Formula; Space group; System; Functional; Remark; E_f [eV]
rhombohedral In4GaAlN6; R3; neutral V_In (site 2 of 2), 24-atom supercell, elemental reference states; HSE; doubtful: it includes the strain energy of another functional's geometry; 6.0
trigonal Ta2NbWS8; P3m1; neutral V_W, 48-atom supercell, elemental reference states; r2SCAN+SOC; doubtful: it includes the strain energy of another functional's geometry; 6.0